formula & symmetry & case & theory & IP [eV] \\
\hline
Bi2O2Te & I4/mmm & (112) surface & r2SCAN & 4.7 \\
Cs3Mo2Cl9(10-10) & P6_3/mmc & - & r2SCAN+U+rVV10 & 6.0 \\
Cd6SiTe8 & F-43m & (110) surface & r2SCAN+rVV10 & 5.2 \\
Sr2Hf3O8(100) & C2/m & - & r2SCAN & 3.6 \\